Simulation summary

formula & space group & theory & remark & hole mass (harmonic mean over directions) [m_e] \\
\hline
BaHfNaNbO6 & F-43m & PBEsol & doubtful & 1.461 \\